Relaxed structures from a DFT study of SiH2I2 adsorbed on Si-terminated tetragonal MoSi2(112) precovered with 14.5 F per nm²

They can include metastable forms and reference structures, such as a clean host or a free molecule. Learned potentials proposed many of the starting structures, and made any amorphous part.

A slab (F18H2I2Mo24Si61), relaxed in rev-vdW-DF2 with the first 48 atoms held:
107
Lattice="12.8556 0 0 -3.222 9.6417 0 0 0 27.5" pbc="T T F"
Si 3.178 3.18 6
Si 9.606 3.18 6
Si -0.039 6.394 6
Si 6.389 6.394 6
Si 3.172 9.608 6
Si 9.6 9.608 6
Si 5.609 2.397 6.673
Si 12.036 2.397 6.673
Si 2.392 5.611 6.673
Si 8.82 5.611 6.673
Si -0.825 8.825 6.673
Si 5.603 8.825 6.673
Mo 1.581 1.583 7.321
Mo 8.009 1.583 7.321
Mo 4.793 4.797 7.321
Mo 11.22 4.797 7.321
Mo 1.576 8.011 7.321
Mo 8.004 8.011 7.321
Si 3.982 0.769 7.968
Si 10.41 0.769 7.968
Si 0.765 3.983 7.968
Si 7.193 3.983 7.968
Si 3.977 7.197 7.968
Si 10.404 7.197 7.968
Si 3.196 3.199 8.641
Si 9.624 3.199 8.641
Si -0.02 6.413 8.641
Si 6.407 6.413 8.641
Si 3.191 9.627 8.641
Si 9.619 9.627 8.641
Mo 5.597 2.385 9.289
Mo 12.024 2.385 9.289
Mo 2.38 5.599 9.289
Mo 8.808 5.599 9.289
Mo -0.836 8.813 9.289
Mo 5.591 8.813 9.289
Si 1.57 1.571 9.937
Si 7.997 1.571 9.937
Si 4.781 4.785 9.937
Si 11.209 4.785 9.937
Si 1.564 7.999 9.937
Si 7.992 7.999 9.937
Si 4 0.787 10.609
Si 10.428 0.787 10.609
Si 0.784 4.001 10.609
Si 7.212 4.001 10.609
Si 3.995 7.215 10.609
Si 10.423 7.215 10.609
Mo 3.192 3.181 11.228
Mo 9.594 3.178 11.221
Mo 6.389 6.382 11.227
Mo 3.178 9.603 11.212
Mo 9.593 9.619 11.24
Mo -0.02 6.416 11.297
Si 5.561 2.35 11.897
Si 2.388 5.585 11.885
Si 5.595 8.735 11.938
Si 11.962 2.373 12.037
Si -0.883 8.829 12.028
Si 8.748 5.539 12.069
Si 7.999 1.568 12.379
Si 1.605 1.62 12.483
Si 4.831 4.764 12.473
Si 11.203 4.811 12.488
Si 8.018 8.025 12.454
Si 1.652 8.071 12.542
Mo 4.048 0.814 13.16
Mo 0.842 4.062 13.165
Mo 4.016 7.147 13.166
Mo 10.405 7.267 13.238
Mo 10.352 0.798 13.257
Mo 7.167 3.905 13.254
Si -0.247 6.215 13.878
Si 2.881 2.841 14.112
Si 2.903 9.291 14.312
Si 5.707 2.258 14.51
Si 2.491 5.607 14.476
Si 5.341 9.019 14.49
Si 8.771 9.056 14.475
Si 8.625 2.267 14.563
Si 5.605 5.765 14.55
F -0.007 2.976 14.969
F 9.543 6.097 15.042
F -0.042 9.542 15.034
Si 11.33 2.255 15.069
Si 8.162 5.167 15.102
F 0.588 7.028 15.088
Si -1.469 8.679 15.073
F 0.839 0.457 15.269
F 10.565 3.701 15.312
F 7.115 6.601 15.305
F 2.742 2.692 15.72
F 2.495 8.963 15.85
F 5.16 5.219 16.002
F 8.565 8.572 15.996
F 8.456 2.024 16.145
F 5.565 2.285 16.108
F 2.455 5.496 16.075
F 5.534 8.744 16.066
F 11.417 1.686 16.553
F 8.189 4.738 16.628
H -0.492 5.123 16.646
F -1.447 8.112 16.558
Si -0.176 5.332 18.088
H 0.65 6.548 18.288
I 1.05 3.366 18.878
I 10.551 5.579 19.268

A slab (F18H2I2Mo24Si61), relaxed in rev-vdW-DF2 with the first 48 atoms held:
107
Lattice="12.8556 0 0 -3.222 9.6417 0 0 0 27.5" pbc="T T F"
Si 3.178 3.18 6
Si 9.606 3.18 6
Si -0.039 6.394 6
Si 6.389 6.394 6
Si 3.172 9.608 6
Si 9.6 9.608 6
Si 5.609 2.397 6.673
Si 12.036 2.397 6.673
Si 2.392 5.611 6.673
Si 8.82 5.611 6.673
Si -0.825 8.825 6.673
Si 5.603 8.825 6.673
Mo 1.581 1.583 7.321
Mo 8.009 1.583 7.321
Mo 4.793 4.797 7.321
Mo 11.22 4.797 7.321
Mo 1.576 8.011 7.321
Mo 8.004 8.011 7.321
Si 3.982 0.769 7.968
Si 10.41 0.769 7.968
Si 0.765 3.983 7.968
Si 7.193 3.983 7.968
Si 3.977 7.197 7.968
Si 10.404 7.197 7.968
Si 3.196 3.199 8.641
Si 9.624 3.199 8.641
Si -0.02 6.413 8.641
Si 6.407 6.413 8.641
Si 3.191 9.627 8.641
Si 9.619 9.627 8.641
Mo 5.597 2.385 9.289
Mo 12.024 2.385 9.289
Mo 2.38 5.599 9.289
Mo 8.808 5.599 9.289
Mo -0.836 8.813 9.289
Mo 5.591 8.813 9.289
Si 1.57 1.571 9.937
Si 7.997 1.571 9.937
Si 4.781 4.785 9.937
Si 11.209 4.785 9.937
Si 1.564 7.999 9.937
Si 7.992 7.999 9.937
Si 4 0.787 10.609
Si 10.428 0.787 10.609
Si 0.784 4.001 10.609
Si 7.212 4.001 10.609
Si 3.995 7.215 10.609
Si 10.423 7.215 10.609
Mo 3.193 3.198 11.239
Mo 9.613 3.168 11.201
Mo 6.381 6.379 11.217
Mo 3.173 9.605 11.229
Mo 9.593 9.619 11.236
Mo -0.031 6.422 11.295
Si 5.555 2.378 11.889
Si 2.406 5.579 11.878
Si 5.637 8.685 11.872
Si 11.979 2.381 12.021
Si 8.748 5.541 12.045
Si -0.89 8.834 12.037
Si 7.984 1.634 12.389
Si 1.607 1.637 12.484
Si 11.19 4.816 12.482
Si 8.013 8.031 12.462
Si 1.615 8.072 12.534
Si 4.88 4.85 12.693
Mo 4.039 0.836 13.167
Mo 10.387 0.827 13.237
Mo 7.221 3.864 13.18
Mo 0.826 4.073 13.157
Mo 3.924 7.203 13.213
Mo 10.38 7.263 13.238
Si -0.283 6.214 13.884
Si 2.896 2.899 14.092
Si 5.058 9.382 14.075
Si 2.426 5.61 14.443
Si 2.742 9.289 14.382
Si 5.589 2.512 14.477
Si 8.759 2.489 14.53
Si 8.781 9.076 14.469
F -0.015 3.03 14.992
F 9.319 6.133 15.013
F -0.1 9.567 15.046
Si 11.364 2.245 15.05
Si 7.896 5.239 15.074
F 0.485 7.021 15.143
Si -1.495 8.658 15.074
F 0.769 0.442 15.239
F 6.869 6.718 15.236
F 10.498 3.672 15.287
Si 5.053 6.729 15.371
F 2.712 2.718 15.696
F 2.396 5.499 16.048
F 8.489 8.581 15.975
F 2.439 9.04 15.95
F 8.498 2.092 16.074
F 5.55 2.408 16.08
F 5.045 5.32 16.138
F 11.425 1.697 16.546
F 7.916 4.878 16.623
F 5.037 7.816 16.551
F -1.51 8.146 16.578
I -0.667 5.201 18.122
I 1.49 1.817 18.865
H 11.157 2.334 19.254
Si -0.476 3.147 19.469
H -0.33 3.575 20.883

A slab (F18H2I2Mo24Si61), relaxed in rev-vdW-DF2 with the first 48 atoms held:
107
Lattice="12.8556 0 0 -3.222 9.6417 0 0 0 27.5" pbc="T T F"
Si 3.178 3.18 6
Si 9.606 3.18 6
Si -0.039 6.394 6
Si 6.389 6.394 6
Si 3.172 9.608 6
Si 9.6 9.608 6
Si 5.609 2.397 6.673
Si 12.036 2.397 6.673
Si 2.392 5.611 6.673
Si 8.82 5.611 6.673
Si -0.825 8.825 6.673
Si 5.603 8.825 6.673
Mo 1.581 1.583 7.321
Mo 8.009 1.583 7.321
Mo 4.793 4.797 7.321
Mo 11.22 4.797 7.321
Mo 1.576 8.011 7.321
Mo 8.004 8.011 7.321
Si 3.982 0.769 7.968
Si 10.41 0.769 7.968
Si 0.765 3.983 7.968
Si 7.193 3.983 7.968
Si 3.977 7.197 7.968
Si 10.404 7.197 7.968
Si 3.196 3.199 8.641
Si 9.624 3.199 8.641
Si -0.02 6.413 8.641
Si 6.407 6.413 8.641
Si 3.191 9.627 8.641
Si 9.619 9.627 8.641
Mo 5.597 2.385 9.289
Mo 12.024 2.385 9.289
Mo 2.38 5.599 9.289
Mo 8.808 5.599 9.289
Mo -0.836 8.813 9.289
Mo 5.591 8.813 9.289
Si 1.57 1.571 9.937
Si 7.997 1.571 9.937
Si 4.781 4.785 9.937
Si 11.209 4.785 9.937
Si 1.564 7.999 9.937
Si 7.992 7.999 9.937
Si 4 0.787 10.609
Si 10.428 0.787 10.609
Si 0.784 4.001 10.609
Si 7.212 4.001 10.609
Si 3.995 7.215 10.609
Si 10.423 7.215 10.609
Mo 3.192 3.181 11.225
Mo 9.593 3.179 11.221
Mo 6.389 6.382 11.227
Mo 3.176 9.602 11.215
Mo 9.594 9.619 11.239
Mo -0.019 6.416 11.299
Si 5.56 2.351 11.896
Si 2.389 5.583 11.881
Si 5.596 8.735 11.938
Si 11.962 2.373 12.035
Si -0.883 8.829 12.027
Si 8.749 5.54 12.069
Si 7.997 1.568 12.38
Si 1.606 1.62 12.48
Si 4.831 4.764 12.472
Si 11.205 4.812 12.489
Si 8.02 8.027 12.456
Si 1.649 8.068 12.547
Mo 4.045 0.816 13.161
Mo 0.843 4.06 13.163
Mo 4.016 7.146 13.166
Mo 10.406 7.263 13.234
Mo 10.352 0.799 13.254
Mo 7.166 3.907 13.257
Si -0.247 6.21 13.888
Si 2.869 2.832 14.127
Si 2.908 9.301 14.3
Si 5.699 2.268 14.509
Si 2.493 5.598 14.463
Si 5.345 9.016 14.491
Si 8.785 9.069 14.471
Si 8.626 2.267 14.562
Si 5.606 5.765 14.553
F -0.008 2.98 14.967
F 9.547 6.102 15.035
F -0.044 9.535 15.035
Si 11.332 2.257 15.066
Si 8.166 5.171 15.104
F 0.547 6.988 15.14
Si -1.466 8.666 15.073
F 0.823 0.454 15.227
F 10.562 3.703 15.307
F 7.121 6.601 15.311
F 2.71 2.668 15.733
F 2.495 8.981 15.838
F 5.168 5.222 16.008
F 8.566 8.577 15.988
F 8.452 2.025 16.145
F 5.554 2.292 16.109
F 2.478 5.459 16.057
F 5.532 8.744 16.068
F 11.418 1.677 16.546
F 8.222 4.75 16.634
F -1.479 8.146 16.57
I -0.629 4.977 18.134
H 2.502 4.181 18.513
I 2.502 7.396 19.046
Si 1.589 5.129 19.199
H 1.4 4.791 20.632
